Simulation summary

With PBEsol, we obtain for S diffusion along the coincidence interface of Rh(111) with N-terminated TiN(111) (matched at 16:13 surface cells, rotated by 13.9°, TiN strained by -0.4% and -0.4%) (remark: the same calculation in r2SCAN missed its lab check; an idealized interface) a S–V pair migration energy along [-101] (Rh sites) of 0.97 eV and a S–V pair migration energy along [1-21] (Rh sites) of 0.97 eV.

With PW6B95-D3(BJ)//ωB97X-D3(BJ), we obtain for the gas-phase protolysis ScBr3 + H2O2 → Sc(OOH)Br2 + HBr (remark: the same calculation in ωB97M-V missed its lab check on transition metals' reaction enthalpies) an enthalpy change of the reaction at 298 K of -14.8 kJ/mol.

With binary-encounter-Bethe (BEB) theory on G0W0 levels//ωB97X-D3(BJ), we obtain for gaseous TeMe(NEt2) (name: (diethylamido)(methyl)tellurium) (remark: not checked against measurements) a total EI cross section (50 eV) of 22.9 Å², a total EI cross section (70 eV) of 23.6 Å², a total EI cross section (100 eV) of 22.4 Å², a total EI cross section (200 eV) of 17.2 Å², a total EI cross section (500 eV) of 9.86 Å² and a total EI cross section (1000 eV) of 5.92 Å².

Calculations on F at an interstitial site in gold (Au) [#225] (ground-state configuration, F adjacent to 4 Au, F2 gas as the F reservoir) with r²SCAN+rVV10 on rescaled r²SCAN geometries (remark: not checked against measurements) yield a solution energy E_sol excluding zero-point energy of -0.16 eV and a ZPE-corrected solution energy (ZPE from r2SCAN) of -0.14 eV.

Calculations on an O dangling bond with three Hf back bonds close to the interface of amorphous HfO2 on monolayer WS2 (1.8 Å into the amorphous HfO2 from interface 1, total charge 0, reaction: O-H + H′2 → O-H′ + HH′) with HISS (remark: one path at one site in one model; an end point may not be fully relaxed; more than one step, with one saddle converged; not checked against measurements) yield a transition-state energy relative to the isolated neutral passivated site and gas-phase H2 of 1.26 eV.

With DD-RSH-CAM, we obtain for Sn on Cd's site in Mg3CdTe4 [P-43m] (an ordered alloy) (remark: spin-orbit coupling matters here, and is left out) a (2+/+) thermodynamic transition level above the valence band edge of 1.19 eV, a (2+/+) thermodynamic transition level below the conduction band edge of 2.17 eV, a (+/0) thermodynamic transition level above the valence band edge of 1.60 eV, a (+/0) thermodynamic transition level below the conduction band edge of 1.76 eV, a (0/-) thermodynamic transition level above the valence band edge of 3.23 eV and a (0/-) thermodynamic transition level below the conduction band edge of 0.12 eV.

Calculations on an O atom (bonded to 1 In and 3 Zn; 3.06 Å from the defect) at interstitial H (charge -1; as H on metal; nearest metals Zn at 1.6 Å, Zn at 1.8 Å, Zn at 2.9 Å, In at 2.9 Å and In at 3.1 Å) in amorphous In-Zn oxide (In:Zn = 2:1) with r2SCAN (remark: not checked against measurements; a learned potential made the glass; usually not the lowest form at this charge; without the cell's charged background, about 0.2 eV higher per unit of positive charge; with the core hole its sign may differ) yield an initial-state O 1s core-level binding energy shift relative to the O average in the defect-free film of 0.03 eV and a defect-induced initial-state shift in the O 1s binding energy of the same atom of -0.14 eV.

Calculations on the CoCl adsorbate on the CoAl(110) slab with mixed Al–Co termination and a pre-existing adlayer of 6.6 CH3 units per nm² (slab area 0.91 × 10⁻¹⁴ cm² per cell) with rev-vdW-DF2 yield a nearest surface Al distance from adsorbate Co of 2.27 angstrom, a nearest-neighbor distance from adsorbate Co to surface Co of 2.50 angstrom, a nearest surface Co distance from adsorbate Cl of 2.30 angstrom and a d_Co–Cl of the adsorbed species of 2.15 angstrom.

Calculations on layered hexagonal Al0.75Sc0.25N (layers constrained to be planar) co-doped with 2.08% Ca on the cation sublattice and 2.08% O on the anion sublattice (unstressed, disorder represented by a single Al35Sc12CaN47O quasirandom cell) with HSE06 on r²SCAN+rVV10 geometries (remark: this method missed its lab check) yield a calculated electronic band gap (counting any defect levels) of 3.0 eV.

Calculations on interstitial fluorine just below the Al/Ni-terminated (110) surface of NiAl (most favorable subsurface site in the 2.15–4.3 Å depth range for the most weakly adsorbed atom at a coverage of 5.7 F atoms per nm² (4 per supercell), the rest left on the surface) with rev-vdW-DF2 (remark: this method missed its lab check on pure metals; metastable, as a structure with a displaced host atom lies over 1 eV lower) yield a ΔE vs. F(ads) of 2.97 eV.

Calculations on interstitial Cr (Cr_i) diffusion in tantalum nitride (TaN) [#187] with r2SCAN yield a QTAIM charge of Cr in the ground-state configuration of 0.08 e, a magnetic moment of the chromium atom in the minimum-energy configuration of 0 μ_B, a relaxation volume Ω_rel of the lowest-energy state of 16.6 Å3 and a nearest chromium-nitrogen separation in the lowest-energy state of 1.72 angstrom.

Calculations on the reaction SiCH3* → CH3* + Si* on Co/Si-terminated CoSi(100) precovered with 6.8 N per nm² (slab area 1.17 × 10⁻¹⁴ cm² per cell) with RPBE//rev-vdW-DF2 (remark: the layer has a lower arrangement that the search missed; the surface itself rearranges; counts from the reactant's rearranged layer; may include a further rebuilding of the surface) yield a transition-state destabilization relative to the clean surface, both energies referenced to the gas (positive = less stable) of 0.00 eV.

Calculations on an MFM capacitor at V = 0 (film: Pca21 Hf0.5Zr0.5O2 (001), both electrodes: TiN (111) with Ti termination) (8 cation planes thick, ordered alloy, rock-salt TiN strained to fit the film, single domain, polarization counted from cubic fluorite, with Ga in place of all the outermost cations and 1/2 O removed for each outermost cation at its top interface, polarized toward the top interface) with PBEsol on r²SCAN+rVV10 geometries (remark: not checked against measurements; an interface reacted) yield a through-thickness electric field in the film (positive along P, negative against it) of 3.3 MV/cm.

With r²SCAN+rVV10, we obtain for a 4-atom niobium nucleus on the graphene surface (most favorable lying-down configuration) a shortest Nb-Nb internuclear distance in the cluster of 2.42 angstrom, a distance to the nearest surface C atom of 2.26 angstrom, a net Bader charge of the cluster of 1.71 e, a sum of the Hirshfeld spin moments of the cluster atoms of 2.8 μ_B and an adhesion energy of the cluster to the support, without cluster relaxation energy (positive = attractive) of 3.19 eV.

With LC-ωPBE-D3(BJ)/SMD//B3LYP-D4, we obtain for aqueous Si–Si bond cleavage in SiF3-SiH3 (a cluster model of silicon) by H2O with the assistance of NH3 (3 additional explicit H₂O, etchant at 1 mol L⁻¹, alternative pathway (associative) rather than the lowest found) (remark: this method missed its lab check) a Gibbs free energy barrier at 25 °C (largest rise from the reactants or any preceding minimum) of 92.6 kJ/mol.

With RPBE//rev-vdW-DF2, we obtain for NH2NH(a) → NH2N(a) + H(a) on the Pt(111) facet an activation barrier relative to the adsorbed reactant of 1.30 eV.

Calculations on a Si atom (bonded to 3 O at 1.64 to 1.66 Å and 1 Si at 2.49 Å; 1.3 Å from the defect's centre; 4.6 Å into the amorphous SiO2 from the interface at the C face (000-1) of 4H-SiC) at an O vacancy (charge 0; 4.3 Å into the amorphous SiO2 from the interface at the C face (000-1) of 4H-SiC) in a stack of 4H-SiC slab with SiO2-covered polar surfaces with HSE06 ΔSCF (remark: atoms' shifts narrowly missed their lab check; one small model of the interface; the frozen core made Si's shifts 12% too large in test molecules; includes this model's interface dipole) yield a Si 2p BE shift (reference: mean peak position inside defect-free 4H-SiC) of 1.78 eV.

With rev-vdW-DF2, we obtain for SiH4 adsorbed on Ru/Si-terminated CsCl-type RuSi(110) precovered with 6.2 CO per nm² (slab area 0.97 × 10⁻¹⁴ cm² per cell) (remark: this method missed its lab check on clean surfaces; it may split as it lands) an adsorption energy E_ads (negative = bound) of -0.95 eV.

With r2SCAN, we obtain for an O atom (bonded to 2 Ga and 1 Zn; 3.07 Å from the defect) at interstitial H (charge -1; as a hydroxyl; nearest metals Zn at 2.5 Å, Ga at 2.5 Å, Ga at 2.6 Å, Zn at 2.9 Å and Ga at 3.1 Å) in a-InGaZnO (In:Ga:Zn = 1:2:1) (remark: such values missed their lab check; a learned potential made the glass; it may ionize in a larger cell; metals trap two of the electrons, and in HSE06 such forms are almost never as stable as charge +1; includes a lasting rearrangement of the glass) a ¹⁷O quadrupolar coupling constant C_Q of 6.56 MHz and an electric field gradient asymmetry parameter of 0.35.

Calculations on an O atom (neighbours Ga at 1.84 Å (which has 4 O), Zn at 1.87 Å (4 O), In at 2.12 Å (5 O); 3.91 Å from the defect) at an O vacancy holding one H (charge -1; as H on metal; the missing O was bonded to 2 In and 1 Ga; nearest metals In at 1.6 Å, In at 2.1 Å, Ga at 2.4 Å, Zn at 3.6 Å and In at 3.9 Å) in a-InGaZnO (In:Ga:Zn = 10:1:1) with LAK on r²SCAN geometries (remark: such values missed their lab check; a learned potential made the glass; it may ionize in a larger cell; metals trap two of the electrons, and in HSE06 such forms are almost never as stable as charge +1) yield a ¹⁷O quadrupolar coupling constant C_Q of 3.65 MHz and an electric field gradient asymmetry parameter of 0.39.

With LAK on r²SCAN geometries, we obtain for a Zn atom (bonded to 4 O; 3.51 Å from the defect) at an O vacancy holding two H (charge 0; as two H on metals; the missing O was bonded to 2 Ga and 1 Zn; nearest metals Ga at 1.8 Å, Ga at 1.9 Å, Zn at 2.4 Å, Zn at 2.6 Å and Ga at 3.4 Å) in amorphous Ga-Zn-O with Ga:Zn = 1:1 (remark: such values missed their lab check; a learned potential made the glass; includes a lasting rearrangement of the glass) a ⁶⁷Zn quadrupolar coupling constant C_Q of -16.7 MHz.

Calculations on a pair of substitutional copper (replacing rhodium) and interstitial carbon atoms in rhodium (Rh) [#225] (supercell with 108 lattice sites) with r2SCAN yield a pair separation r(Cu–C) for the most stable structure identified of 3.32 angstrom.

Calculations on polar orthorhombic (Pca21) Hf0.5Zr0.5O2 with Sr on 6.25% of the cation sites and Nb on 12.5% of the cation sites (stress-free, one quasi-random Hf13Zr13Nb4Sr2O64 cell, uniform polarization reversal with the polar and spacer layers swapping roles) with r²SCAN+rVV10 (remark: not checked against measurements; another path to the same state is lower) yield a ferroelectric switching barrier of 62.7 meV per formula unit.

With DD-PBE0 on HSE06 geometries, we obtain for Si on B's site in h-BN [P63/mmc] (at the measured lattice, charge 0, spin 1/2, about C3v symmetry, nucleus: Si with 3 N at 1.69 Å, part of the defect and with the most spin) a Voronoi atomic spin population ρ of 0.582 electrons.

Calculations on Sr on Hf's site next to a vacancy of O in HfO2 [Pca21] (in its lowest form at each charge) with r2SCAN (remark: not checked against measurements) yield a relaxation volume in charge state 0 of 8.9 Å3, a biaxial strain coefficient of the formation energy, (001) plane, tensile strain positive, charge state q = 0 of -112 meV/% and a strain coefficient of the formation energy for uniaxial stress along [100], tension positive, charge state q = 0 of -60 meV/%.

With r²SCAN ΔSCF on r²SCAN+rVV10 geometries, we obtain for a Si atom (in Cl2HSi; bonded to H and 2 Cl, and to P of the surface) of reacted SiHCl3 (split into Cl2HSi (on P) and Cl (on In)) on bare InP(110) (coverage 0.68 per nm²) (remark: not checked against measurements; other products may be lower) a Si 2p3/2 core-level binding energy shift ΔE_B referenced to Si coordinated by H and 3 Cl in the free SiHCl3 molecule of -2.26 eV, an initial-state effect on the silicon 2p3/2 binding-energy shift with respect to Si bound to H and 3 Cl in gas-phase SiHCl3 of -0.10 eV and a ΔE_FS(Si 2p3/2) relative to Si bonded to H and 3 Cl in gaseous SiHCl3 of -2.16 eV.

With r²SCAN on r²SCAN+rVV10 geometries, we obtain for intact adsorbed BuPO3H2 on hydroxylated m-ZrO2(-111) slab with 4.5 bridge-bonded OH per nm² of surface (surface coverage 0.75 nm⁻²) (remark: at best metastable, as a reacted form is lower) a vacuum-level shift upon adsorption (vs. the adsorbate-free surface) of -0.18 eV.

With PBE0-D3(BJ)//ωB97X-D3(BJ), we obtain for the gas-phase protolysis YCp3 + HI → YCp2I + CpH (remark: the same calculation in ωB97M-V missed its lab check on activation energies) a Δ‡H at 298 K (singlet PES, referenced to separated reactants) of -16.6 kJ/mol.

Calculations on CH3CH(CH3)OH(ads) → CH3CH(CH2)OH(ads) + H(ads) on Ru(0001) at a PhEt precoverage of 1.3 nm⁻² (1.59 nm² cell, PhEt: ethylbenzene) with optB88-vdW//rev-vdW-DF2 (remark: the same calculation in rev-vdW-DF2 missed its lab check on clean surfaces' barriers; any barrier to entering the layer is left out) yield an energy of the activated complex relative to the reactant in the gas phase of -0.04 eV.

Calculations on an MFM capacitor at V = 0 (film: Pca21 ZrO2 (001), both electrodes: TiN (111) with Ti termination) (8 cation planes thick, rock-salt TiN strained to fit the film, abrupt single-domain model, polarization counted from cubic fluorite, with 1/2 O removed and 1/2 F added for each outermost cation at its top interface, polarized toward the top interface) with spin-polarized r²SCAN+rVV10 on geometries relaxed without spin (remark: the same calculation in HSE06 missed its lab check) yield an electron injection barrier at the electrode from which the polarization points away of 0.85 eV, a conduction-band offset from the electrode Fermi level (P toward the interface) of 0.69 eV, a Schottky barrier for holes Φ_Bp (P away from the contact) of 3.59 eV and a hole barrier Φ_h at the interface with positive bound polarization charge of 3.75 eV.

With harmonic transition-state theory on RPBE//rev-vdW-DF2, we obtain for SiCl2(ads) → SiCl(ads) + Cl(ads) on Si-terminated Mo3Si(110) at an Cl precoverage of 4.4 nm⁻² (slab area 1.35 × 10⁻¹⁴ cm² per cell) (remark: any barrier to entering the layer is left out) a log10(reaction probability per collision from the gas) at 300 °C, site blocking by the layer ignored of 0.0.

With ωB97M-V/SMD//B3LYP-D4, we obtain for the aqueous cleavage of the Si-O bond of Si(C(CH3)3)(CH3)2-OSiH3 (a cluster model of a silylated oxide or low-k film) by HF2⁻ (1 M etchant, +3 explicit H2O, direct reaction, no adduct formed) (remark: this method missed its lab check) an E_elec(RC) rel. to isolated reactants of -27.1 kJ/mol, an electronic energy of the transition state with respect to the isolated reactants, Si-F bond forming while Si-O breaks with a single H transfer of 44.7 kJ/mol and an electronic energy of the post-reactive complex measured from the reactants at infinite separation of -32.9 kJ/mol.